SiO2 (space group P4_12_12), low cristobalite, [110] uniaxial tensile loading, transverse and shear stresses relaxed by r²SCAN (remark: past the first instability in r2SCAN) → length of the most stretched Si–O bond at 14.7% tensile strain 1.615 angstrom
Si2N2O (space group Cmc2_1), sinoite-type structure with c < b < a, uniaxial tensile loading along [100], all other stress components relaxed to zero by r²SCAN → length of the most stretched Si–O bond at 0% tensile strain 1.625 angstrom, length of the most stretched Si–O bond at 1% tensile strain 1.630 angstrom, length of the most stretched Si–O bond at 2.5% tensile strain 1.638 angstrom, length of the most stretched Si–O bond at 5% tensile strain 1.653 angstrom, length of the most stretched Si–O bond at 7.5% tensile strain 1.669 angstrom, length of the most stretched Si–O bond at 10% tensile strain 1.687 angstrom